First-principles data

We ran DFT (PBEsol) on Ti2HfCN2 in Immm ((100) plane strained biaxially by -1.6%) and found that its longest distance from N to its first shell of neighbours is 2.184 Å and its strain normal to the (100) plane is 0.925 %.